Task: estimate the rev-vdW-DF2 result for AlH(CH$_3$)_ads → Al(CH$_3$)_ads + H_ads on aluminum-terminated NiAl(100).
Answer: Al-H distance in the transition state (breaking bond) 2.79 Å, magnitude of the transition state's imaginary frequency (rigid slab) 494 cm-1, net Bader charge on the adsorbate in the transition state -0.51 e and zero-point correction to the forward barrier -0.06 eV

Task: estimate the rev-vdW-DF2 result for the reaction AlH(CH3)2* → Al(CH3)2* + H* on Al/Sc-terminated Al3Sc(111) precovered with 2.5 (MeCp) per nm² (2.03 nm² of surface per periodic cell) (remark: the surface itself rearranges; the layer rearranges into a higher form than its reference, and a lower one may exist; may include a further rebuilding of the surface).
Answer: Al-H distance in the transition state (breaking bond) 2.36 Å, magnitude of the transition state's imaginary frequency (rigid slab) 101 cm-1, net Bader charge on the adsorbate in the transition state -1.01 e and zero-point correction to the forward barrier -0.06 eV

Task: estimate the rev-vdW-DF2 result for AlH$_2$(N(CH$_3$)$_3$)* → AlH(N(CH$_3$)$_3$)* + H* on Al-terminated Ni$_2$Al$_3$(10$\bar{1}$1).
Answer: Al-H distance in the transition state (breaking bond) 2.82 Å, magnitude of the transition state's imaginary frequency (rigid slab) 424 cm-1, net Bader charge on the adsorbate in the transition state -0.94 e and zero-point correction to the forward barrier -0.07 eV